DFT results

YTi2Ni9 intermetallic [R-3m, rhombohedral] | DFT-PBEsol | ΔH_f: -0.37 eV/atom
Cs4Ga2H8ClF [I4/mmm, tetragonal] | DFT-HSE06 | ΔH_f: -0.54 eV/atom